Calculated properties

crystal & space group & system & theory & remark & result \\
\hline
beta-Si3N4 & P63/m & Cd on Si's site, in the growth that favours it most, with chemical potentials relative to the elements of 0 eV for Cd and -1.6 eV for Si & r2SCAN with HSE06 band edges & not converged with the cell's size; an unsure finite-size correction; not checked against measurements & charge-state -4 formation energy (E_F at the VB maximum) 21.98 eV \\
a free-standing (001) film of 6 cation layers cut from polar orthorhombic (Pca21) Hf0.5Zr0.5O2 & - & polar axis c, Hf and Zr in alternate planes, with 1 HF taken up on each face per 26 Å² cell, faces named by its polarization as cut & r2SCAN+rVV10 & not checked against measurements; the film left that phase as it relaxed, and what it became depends on the search & interlayer spacing between cation layers 1 and 2 (numbered from the positively polarized surface) 2.310 Å; interlayer spacing between cation layers 2 and 3 (numbered from the positively polarized surface) 2.834 Å; interlayer spacing between cation layers 3 and 4 (numbered from the positively polarized surface) 2.304 Å; interlayer spacing between cation layers 4 and 5 (numbered from the positively polarized surface) 2.834 Å; interlayer spacing between cation layers 5 and 6 (numbered from the positively polarized surface) 2.310 Å \\
F on O's site in a stack of orthorhombic Hf0.5Zr0.5O2 between W(001) electrodes with 6.0 more O per nm² & - & 8.9 Å from the electrode's outer plane at interface 2, in the orthorhombic Hf0.5Zr0.5O2, at a site bonded to 2 Hf + 1 Zr, 7.5×10¹³ per cm² & LAK & one site in one model; not checked against measurements & ΔE_f at the gate-electrode Fermi level, F2 and O2 molecules as references -0.17 eV \\
surface reaction CCCC_ads → CCC_ads + C_ads over Mo(110) & - & - & rev-vdW-DF2 & not checked against measurements & Δ_rE for separately adsorbed species -0.03 eV \\
IGZO & R3m & beryllium atom occupying an indium lattice site (BeIn) & DFT (r2SCAN) & - & d_min(Be–O), q = +3 1.61 Å; beryllium displacement from the lattice site in the +3 charge state 0.80 Å; d_min(Be–O), q = +2 1.63 Å; beryllium displacement from the lattice site in the +2 charge state 0.71 Å; d_min(Be–O), q = +1 1.66 Å; beryllium displacement from the lattice site in the +1 charge state 0.63 Å \\
reaction Ta((CH3)3CN)(N(CH3)2)2(NH)* → Ta((CH3)3CN)(HN(CH3)2)(N(CH3)2)N* on N-terminated ε-TaN(10-11) & - & - & harmonic transition-state theory on optB88-vdW//rev-vdW-DF2 & the same calculation in rev-vdW-DF2 missed its lab check on barriers & log10(k_f/s⁻¹) at 200 °C 2.5; log10(k_f/s⁻¹) at 300 °C 4.4; log10(k_f/s⁻¹) at 400 °C 5.8; common logarithm of the rate constant of the back reaction in s⁻¹ at 300 °C 4.4 \\
electron-impact ion-pair formation from gas-phase Sr(O2CH) giving Sr⁺ + O2CH⁻ & - & - & ωB97M-V//ωB97X-D3(BJ) & not checked against measurements & minimum energy thermochemically required for the reaction at 0 K 6.92 eV \\
amorphous 3:1:2 indium-gallium-zinc oxide & - & O atom (bonded to 3 In and 1 Zn; 3.93 Å from the defect) at an O vacancy holding one H (charge +1; as H on metal; the missing O was bonded to 4 In; nearest metals In at 2.1 Å, In at 2.3 Å, In at 2.3 Å, In at 2.5 Å and Ga at 3.5 Å) & DFT (r2SCAN) & such values missed their lab check; a learned potential made the glass & nuclear quadrupole coupling constant C_Q of ¹⁷O -3.17 MHz; η (EFG) 0.88 \\
HfO2 (polar orthorhombic, No. 29) doped with In and Ta on 6.25% and 6.25% of the cation sites respectively & - & zero external stress, random alloy modelled by one Hf28In2Ta2O64 SQS & DFT (LDA) & not checked against measurements & calculated energy gap (counting any defect levels) 3.73 eV \\
clean RuAl(110) surface & - & surface Ru atom (bonded to 6 Al and 4 Ru, and to O of the adsorbate; level with the adsorbate-free surface's top heavy atom) beside intact adsorbed Ti(OMe)4, 1.00 nm⁻² coverage & r2SCAN ΔSCF on r2SCAN+rVV10 geometries & its lab check passed, but had no case like this & Ru 3d5/2 BE shift from the substrate signal 0.18 eV; initial-state contribution to the Ru 3d5/2 core-level shift relative to the substrate peak 0.27 eV; Ru 3d5/2 core-level shift from the substrate line (final-state part only) -0.09 eV \\
amorphous 1:1:2 indium-gallium-zinc oxide & - & O atom (bonded to 3 In and 1 Ga; 3.28 Å from the defect) at an O vacancy holding one H (charge -1; as H on metal; the missing O was bonded to 3 In and 1 Zn; nearest metals Zn at 1.9 Å, In at 2.2 Å, In at 2.6 Å, In at 3.1 Å and Zn at 3.7 Å) & HSE06 on r2SCAN geometries & such values missed their lab check; a learned potential made the glass; metals trap two of the electrons, and in HSE06 such forms are almost never as stable as charge +1; includes a lasting rearrangement of the glass & nuclear quadrupole coupling constant C_Q of ¹⁷O 1.42 MHz \\
the gas-phase dissociative ionization e⁻ + GeMe4 → GeMe3 + CH3⁺ + 2 e⁻ & - & - & r2SCAN-D4//ωB97X-D3(BJ) & not checked against measurements & minimum energy thermochemically required for the reaction at 0 K 13.32 eV \\
the reaction Ru(tmm)(CO)3(g) + 1/2 Si2H6(g) → RuSi(s) + 2 C2H4(g) + 3 CO(g) + 1/2 H2(g) & - & tmm: trimethylenemethane & CCSD(T) with measured sublimation enthalpies and rev-vdW-DF2's formation energy of the solid & - & reaction enthalpy ΔH at T = 298 K 0.12 eV \\
Al(Me-amd)I* → Al(Me-amd)* + I* on the Al/Rh-terminated RhAl(110) surface & - & Me-amd: N,N'-dimethylacetamidinate & harmonic transition-state theory on r2SCAN+rVV10//rev-vdW-DF2 & the same calculation in rev-vdW-DF2 missed its lab check on barriers & log10 k_b (s⁻¹ per site, unit coverages) at 300 °C 8.5 \\
SiBr3Cl_ads → SiBr3_ads + Cl_ads on silicon-terminated Mo3Si(110) & - & - & RPBE//rev-vdW-DF2 & DFT didn't follow the whole path & transition-state level on the energy profile, with the gas-phase reactant as zero 0.73 eV \\
gaseous (di-sec-butylamino)silane (SiH3(NsBu2)) & - & Si atom (bonded to 3 H and N), isolated-molecule calculation & RPBE ΔSCF on r2SCAN+rVV10 geometries & - & Si 2p3/2 XPS binding energy on the vacuum scale with single-line experimental calibration 106.27 eV; Si 2p3/2 CLS relative to Si coordinated to 4 H in an isolated SiH4 molecule -0.83 eV \\
interstitial C at the Σ5 (210)[001] symmetric tilt grain boundary in L12 Al3Sc & - & 0.89 solute atoms per nm² & DFT-PBEsol & not checked against measurements & lowest segregation energy relative to the same kind of site in bulk Al3Sc (negative if bound) -0.37 eV \\
initially bare Si0.5Ge0.5(100), with buckled dimers (p(2×2)), after adsorbing 4.9 Br per nm² & - & reaction Br(g) → Br(surface), 1.23 nm² cell & RPBE//r2SCAN+rVV10 & r2SCAN+rVV10 missed its lab check on metals; one random arrangement of the alloy & cumulative average reaction energy up to this coverage, starting from zero -2.80 eV \\
gaseous [(InBr3)2]⁻ & - & doublet, anion of: indium tribromide dimer & ωB97X-D3(BJ) & - & In–In distance 3.866 Å; minimum interatomic separation between In and Br 2.463 Å \\
4H-SiC & P63mc & interstitial Ni, net spin 1 μB at charge +1 and 0 μB at charge 0 & hybrid DFT (HSE06) & - & ε(0/1+) − E_v 0.70 eV; donor ionization energy (0/1+) 2.44 eV \\
Mg2Ga & P-62c & after r2SCAN structural relaxation & LAK + Boltzmann transport with a constant relaxation time & the same calculation in r2SCAN missed its lab check on Hall coefficients for a constant mean free path & low-field ordinary Hall constant at 295 K for a field applied along the a direction (positive if hole-like) 1.83 ×10⁻¹⁰ m³/C; low-field ordinary Hall coefficient R_H at 295 K for B ∥ c 4.65 ×10⁻¹⁰ m³/C; directional mean of the ordinary Hall coefficient for ω_cτ ≪ 1 at 295 K (R_H < 0 for electrons) 2.77 ×10⁻¹⁰ m³/C \\
amorphous 4:2:3 indium-gallium-zinc oxide & - & O atom (bonded to 1 In, 1 Ga and 1 Zn; 2.67 Å from the defect) at interstitial H (charge -1; as H on metal; nearest metals In at 1.8 Å, In at 2.1 Å, Zn at 2.5 Å, Ga at 2.5 Å and Zn at 3.2 Å) & HSE06 on r2SCAN geometries & such values missed their lab check; a learned potential made the glass; usually not the lowest form at this charge & nuclear quadrupole coupling constant C_Q of ¹⁷O 6.11 MHz \\
hexafluorobutadiene adsorbed on fluorinated α-Al2O3(0001), with 15.3 bridging F per nm² & - & molecularly adsorbed at 0.73 per nm² & ωB97M-V//r2SCAN+rVV10 & not checked against measurements & adsorption energy, defined as E(adsorbate/surface) − E(surface) − E(free adsorbate) -0.39 eV \\
loss of H2O from GaH(OH2) to give GaH in the gas phase & - & - & CCSD(T)//ωB97X-D3(BJ) & not checked against measurements & BDE at 0 K 0.23 eV \\
amorphous In-Ga-Zn oxide (In:Ga:Zn = 2:1:1) & - & In atom (neighbours O at 2.11, 2.14, 2.17, 2.23, 2.24 and 2.33 Å; nearest metal Ga at 3.21 Å; 4.48 Å from the defect) at an O vacancy (charge +1; the missing O was bonded to 3 In and 1 Ga; nearest metals In at 1.9 Å, Ga at 2.2 Å, In at 2.7 Å, In at 3.4 Å and In at 3.6 Å) & DFT (r2SCAN) & a learned potential made the glass; this form is never the stable one in HSE06 & integrated s spin density within the atom's PAW sphere 0.001 electrons; p-orbital spin population in the atom's PAW sphere 0.001 electrons; n_d↑ − n_d↓ in the atom's PAW sphere 0.001 electrons \\
vacuum-separated HfO2 (101) slab containing 6 cation planes and constructed from the tetragonal structure (space group P42/nmc) & - & 1 Ba on Hf sites and 1 O vacancy per 45 Å² cell, dopants in the innermost layers, clean surfaces, indices of the 3.6 × 3.6 × 5.2 Å bulk cell & one-shot HSE06 on r2SCAN+rVV10 orbitals and geometries & not checked against measurements; includes the doped film's leaving its phase; the k-mesh can miss a band edge & ionization energy (IE) on the side with the higher vacuum energy 7.26 eV; lower of the two faces' vacuum levels minus the valence band edge energy 7.15 eV; EA (higher-vacuum-level surface) 1.85 eV; electron affinity (EA) on the lower-vacuum-level side 1.74 eV; calculated energy gap (counting any surface states) 5.41 eV \\
amorphous SiO2 with 4.1 OH/nm² & - & reaction O-[C6H15Si]* + Hf(NMe2)4 → O-Hf(NMe2)3* + [C6H15Si]NMe2 (Hf(NMe2)4 = tetrakis(dimethylamido)hafnium) at a full inhibitor layer of butyl(dimethylamino)dimethylsilane (bound by SiMe2(nBu)(NMe2) + H* → SiC6H15* + C2H7N; 2.1 per nm²), less one molecule per cell,, surface cell area 1.45 nm² & r2SCAN+rVV10 & an unconfirmed saddle; one patch of a glass that a learned potential made; the slab has a lower form & atoms-in-molecules (AIM) charge of the reacting O atom at the transition state -1.68 e; atoms-in-molecules (AIM) charge of the reacting Si atom at the transition state 2.97 e; atoms-in-molecules (AIM) charge of the reacting Hf atom at the transition state 2.47 e; atoms-in-molecules (AIM) charge of the reacting N atom at the transition state -1.27 e \\
Si dangling bond (backed by three O) with added H near the interface of nitrided SiO2 on Si(110) & - & in the amorphous SiO2, 6.1 Å away from interface 1 & HISS & one site in one model; a lower structure may be missing; the same calculation in HSE06 missed its lab check & reaction energy ΔE for passivation with a reservoir of H2 molecules (Fermi level in the middle of the silicon band gap, negative when exothermic) -2.02 eV \\
Ga2O3 (amorphous) & - & Ga atom (bonded to 5 O; 3.71 Å from the defect) at interstitial H (charge -1; as H on metal; nearest metals Ga at 1.6 Å, Ga at 2.8 Å, Ga at 2.9 Å, Ga at 3.0 Å and Ga at 3.2 Å) & HSE06 on r2SCAN geometries & such values missed their lab check; a learned potential made the glass; usually not the lowest form at this charge; the sign means little, as η is near 1 & ⁷¹Ga quadrupole coupling constant (C_Q) 20.2 MHz \\
dissociative ionization of gaseous VOBr into VBr + O⁺ + 2 e⁻ by electron impact & - & - & PBE0-D3(BJ)//ωB97X-D3(BJ) & not checked against measurements & minimum energy thermochemically required for the reaction at 0 K 20.03 eV \\
zirconium(I) bromide & R-3m & after r2SCAN structural relaxation & LAK + Boltzmann transport with a constant relaxation time & the same calculation in r2SCAN missed its lab check on Hall coefficients for a constant mean free path; without dispersion, so weakly bound layers or chains may lie too far apart; its Fermi surface is small, so slight doping could change this greatly; it has a gap, or nearly one, in some functional, so may be no metal; the mean Hall coefficient's sign depends on the scattering that is assumed; so anisotropic that a polycrystal's value can lie far from the mean; numerically unsure, as it hardly conducts in one direction & low-field ordinary Hall constant at 295 K for a field applied along the a direction (positive if hole-like) 14.6 ×10⁻¹⁰ m³/C; low-field ordinary Hall coefficient R_H at 295 K for B ∥ c 518 ×10⁻¹⁰ m³/C; directional mean of the ordinary Hall coefficient for ω_cτ ≪ 1 at 295 K (R_H < 0 for electrons) 182 ×10⁻¹⁰ m³/C \\
Fd-3m germanium host with bismuth impurities at 3.12% occupancy of the Ge site (1.4×10²¹ cm⁻³) & - & periodic dopants in charge state q = 0, undoped lattice parameters from r2SCAN, w/o SOC, CB edge taken as E_c(L) & TASK on r2SCAN geometries & the same calculation in HSE06 missed its lab check; the sampled k-points may miss some valleys & electron optical mass 0.195 m_e; unscreened plasma frequency 3.11 eV \\